Simulation summary

Fe$_{2}$O$_{5}$P (C2/c, monoclinic) / r2SCAN+U / average AM spin splitting: 0.195 eV / E(lowest non-altermagnetic order) − E(lowest altermagnetic order): 18.4 meV per magnetic atom